DFT results

formula, space group, system, method, result, experiment
BaMgAgGa, R3m, "(11-20) surface, 7.0 Å film", r2SCAN, DOS within ~0.2 eV of EF 0.709 states/eV per atom, -
MnNiS4, "C2/m, No. 12", "2D form, 1 layer", HSE06, electron affinity χ 5.40 eV, -
D024 TiPt3, -, "Ir atom occupying a Pt lattice site (site 2 of 2), 1 in 24", r2SCAN, DOS within ~0.4 eV of EF 0.475 states/eV per atom, -
chalcopyrite AgInSe2, "I-42d, No. 122", -, B1WC, computed width of the largest electronic gap close to EF 0.969 eV; computed E_LUMO − E_HOMO 0.969 eV, "band gap = 1.24 eV (chalcopyrite, 300 K)"
VRh3Ga2, P4/mmm, "(110) surface, 6.0 Å film", r2SCAN+SOC, DOS within ~0.2 eV of EF 0.697 states/eV per atom, -
CuInGa3(010), "P2_1/m, No. 11", 7.8 Å film, BEEF-vdW, work function Φ 4.39 eV, -
TiNb2Si6, C222, -, PBEsol, polycrystalline shear wave velocity 5.221 km s⁻¹; elastic-constant Debye temperature TD 707.4 K, -
KCoCl3, "P6_3/mmc, No. 194", -, PBEsol, volume 22.9 Å³/atom, -
Mg2AuAg, "Fm-3m, No. 225", "Cd atom occupying a Mg lattice site, 1 in 16", r2SCAN, substitution energy E_sub 0.50 eV, -
Hf6CuAs2(10-10), "P-62m, No. 189", 6.3 Å film, HSE06, DOS within ~0.2 eV of EF 0.921 states/eV per atom, -
L12 YbIn3(111), -, 10.5 Å film, r2SCAN+SOC, work function Φ 3.91 eV, -
ZrNb2CrC4, "R3m, No. 160", -, r2SCAN, net magnetic moment μ 0.29 Bohr magnetons per atom, -
CeMnSi, P4/nmm, "Ge substituting for Si, 1 in 8", PBEsol, DOS within ~0.4 eV of EF 1.998 states/eV per atom, -
BaMg2AgGa, "I4mm, No. 107", -, BEEF-vdW, DOS within ~0.4 eV of EF 0.652 states/eV per atom, -
CoPS, "Pca2_1, No. 29", -, PBEsol+DMFT, largest screened d-shell local moment in the paramagnetic phase 0.000 Bohr magnetons; highest instantaneous on-site magnetic moment of the d electrons 1.293 Bohr magnetons, -
TiVO4(010), "P2_1/m, No. 11", 7.3 Å film, r2SCAN, maximum site-projected spin moment 1.362 Bohr magnetons, -